{"compound": "C6H4Cl2N2NiO", "space_group": "No. 13", "system": "temp. 300 K", "method": "r²SCAN+rVV10", "phonon thermal conductivity along the a axis [W/(m K)]": 3.9, "lattice thermal conductivity κ_l in the b direction [W/(m K)]": 0.87, "κ_L,c [W/(m K)]": 2.1}
{"compound": "AuBaCeSe2Te", "space_group": "No. 63", "method": "r²SCAN+rVV10", "magnitude of C_Q(Au) [MHz]": 75.0, "highest ν_NQR(Au) [MHz]": 42.2}
{"compound": "InPt2SbZr2", "space_group": "No. 122", "method": "r2SCAN", "polaron-renormalized hole effective mass [m_e]": 1.1}
{"compound": "FeIrAs4", "space_group": "P2/m", "method": "r²SCAN + SOC", "magneto-crystalline anisotropy energy density K_MCA [MJ/m³]": 1.41, "MCA energy [meV per magnetic atom]": 0.87}
{"compound": "Ca3Au2Sn2", "space_group": "C2/m", "system": "197Au Mössbauer spectrum", "method": "r2SCAN", "QS(Au) [mm/s]": 4.78, "principal component of the electric field gradient at the gold site [×10²¹ V/m²]": 43.8, "EFG asymmetry parameter η at the Au site": 0.43}
{"compound": "BaCoIrP2", "space_group": "No. 119", "system": "Ir-193 Moessbauer spectrometry", "method": "r2SCAN", "QS(Ir) [mm/s]": 0.67, "principal component of the electric field gradient at the iridium site [×10²¹ V/m²]": 4.36, "EFG asymmetry parameter η at the Ir site": 0.00}
{"compound": "Ga(010) in contact with MgO(001)", "method": "r²SCAN+rVV10", "remark": "this method failed a lab check: a work of adhesion's change between two substrates", "interface separation energy [J/m^2]": 0.55, "W_ad (capped at 2γ_metal) [J/m^2]": 0.55}
{"compound": "F8Hg2Sr", "space_group": "No. 97", "method": "r2SCAN", "magnitude of C_Q(Hg) [MHz]": 194, "highest ν_NQR(Hg) [MHz]": 101}
{"compound": "BrCl5Cs2Os", "space_group": "No. 107", "system": "Os-189 Moessbauer spectrometry", "method": "r²SCAN+rVV10", "quadrupole coupling eQV_zz at the Os site [mm/s]": 26.70, "principal component of the electric field gradient at the osmium site [×10²¹ V/m²]": 37.5, "EFG asymmetry parameter η at the Os site": 0.10}
{"compound": "CeCdSn2", "space_group": "P4/mmm", "method": "r2SCAN", "redness (a*)": -2}
{"compound": "Cr5RuV6", "space_group": "No. 71", "method": "r²SCAN + SOC", "magneto-crystalline anisotropy energy density K_MCA [MJ/m³]": 0.012, "MCA energy [meV per magnetic atom]": 0.0010}
{"compound": "Zr2Mn2In", "space_group": "Cmmm", "method": "r²SCAN + SOC", "magneto-crystalline anisotropy energy density K_MCA [MJ/m³]": 0.084, "MCA energy [meV per magnetic atom]": 0.026, "anisotropy field [T]": 0.23, "magnetic hardness parameter κ": 0.36, "theoretical maximum energy product [kJ/m³]": 125}
{"compound": "Cu2S4SiSr", "space_group": "No. 121", "method": "r2SCAN", "powder SHG coefficient [pm/V]": 0.61, "maximum SHG coefficient d for parallel pump and harmonic polarizations [pm/V]": 0.84, "nonlinear optical Miller delta δ_M [pm/V]": 0.004}
{"compound": "Cl5HgPdRb", "space_group": "No. 15", "method": "r²SCAN+rVV10", "principal component of the electric field gradient at the mercury site [×10²¹ V/m²]": -26.7, "EFG asymmetry parameter η at the Hg site": 0.75}
{"compound": "Os3Pa2Si", "space_group": "No. 166", "system": "Os-189 Moessbauer spectrometry", "method": "r2SCAN", "quadrupole coupling eQV_zz at the Os site [mm/s]": 18.70, "principal component of the electric field gradient at the osmium site [×10²¹ V/m²]": 26.3, "EFG asymmetry parameter η at the Os site": 0.48}
{"compound": "Ir2ScSi", "space_group": "No. 63", "method": "r2SCAN", "principal component of the electric field gradient at the iridium site [×10²¹ V/m²]": 13.9, "EFG asymmetry parameter η at the Ir site": 0.70}